First-principles data

Within vdW-DF-cx, MgZnGeS₄ (I-4) is found to have an atomic volume of 21.6 Å³ per atom.

ScV₃B₈ (P6/mmm) was studied in DFT-r2SCAN, where its atomic volume equals 8.2 Å³ per atom.

InAlGaAs2P (Cm) was studied in DFT-HSE06, where its atomic volume equals 23.8 Å³ per atom.

Within DFT-PBEsol, SrPbCl₄ (P4/mmm) is found to have an atomic volume of 27.5 Å³ per atom.

Ga₂Al₂AsBi₃ (P3m1) was studied in DFT-PBEsol, where its atomic volume equals 29.5 Å³ per atom.

ZrTiNbGa (Cmm2) was studied in BEEF-vdW, where its atomic volume equals 18.3 Å³ per atom.

Within DFT-PBEsol, Au3Zn2Al (Cmmm) is found to have an atomic volume of 15.5 Å³ per atom.

Within r2SCAN+D3(BJ)-ATM, Ca2O5I (C2) is found to have an atomic volume of 15.8 Å³ per atom.